Simulation summary

## AlSb (aluminium antimonide), Ga incorporated on the Al sublattice, neutral point defects, number density 1·10²⁰ cm⁻³
HSE06 (partly with r2SCAN force constants) + T-matrix and Boltzmann transport results
remark: the same calculation in r2SCAN missed its lab check
κ_ph at T = 200 K: 71.6 W m⁻¹ K⁻¹
κ_ph at T = 400 K: 37.0 W m⁻¹ K⁻¹
κ_ph at T = 600 K: 23.8 W m⁻¹ K⁻¹

## gaseous chlorodiethylaluminium (AlEt2Cl), Al atom (bonded to 2 C and Cl), in the isolated-molecule limit
PBEsol ΔSCF on r2SCAN+rVV10 geometries results
remark: its lab check passed, but lacked some of these elements; its calibration, in a metal, may not carry over
Al 2p3/2 binding energy (referenced to the vacuum level, calibrated to one measured line): 80.01 eV

## B4C (tetraboron carbide) (Cm, no. 8), Ti in an interstitial position
HSE06 results
remark: a lower state may be missing; this method missed its lab check
minimum stable charge state: -2 e

## gaseous SiF(NH2)2⁺, singlet, cation of: diamidofluorosilicon
ωB97X-D3(BJ) results
Hirshfeld charge on Si: 0.84 e
Hirshfeld charge on F: -0.11 e
Hirshfeld charge per amido ligand: 0.14 e

## substitutional tantalum on an titanium site in a-TiSi, unweighted average over sites
RPBE on r2SCAN geometries results
remark: not checked against measurements; a learned potential made the glass; sites were chosen for an easy hop of the host's atom
binding energy with an adjacent titanium vacancy, positive when binding is favorable: 0.00 eV
migration barrier into a neighboring Ti vacancy: 1.12 eV
excess activation energy of vacancy-mediated hopping over Ti's own (hop barrier difference less vacancy binding): 0.29 eV

## polar orthorhombic (Pca21) Hf0.5Zr0.5O2 with Ti on 25% of the cation sites, zero stress, single Hf12Zr12Ti8O64 SQS cell, homogeneous polarization switching with polar and spacer layers interchanged
GGA-PBEsol results
remark: not checked against measurements
switching barrier E_b: 22.6 meV per formula unit
ΔE(reversed − initial), same dopant site occupancy: -9.8 meV per formula unit
P_s = ΔP/2 along the c axis: 46.7 μC/cm2

## Mo3Si (trimolybdenum silicide) (Pm-3n, no. 223), Cl incorporated on the Si sublattice
RPBE + defect scattering theory results
remark: not checked against measurements
specific residual resistivity (dilute limit): 7.50 μΩ cm per at.%

## layered hexagonal Al0.75Sc0.25N, held flat, with Ti substituted on 12.5% of cation sites and 4.17% of cation sites left vacant for charge compensation, fully relaxed, single Al28Sc12Ti6N48 SQS
r2SCAN+rVV10 results
remark: not checked against measurements
a-axis lattice constant: 3.418 angstrom
lattice constant c: 4.278 angstrom